Simulation summary

beta-Ag₃VO₄ was studied in an optimally tuned hybrid (PBE-based, with a spin-orbit correction), where its calculated excess of the least direct gap over the band gap, by the optimally tuned hybrid equals 0.37 eV.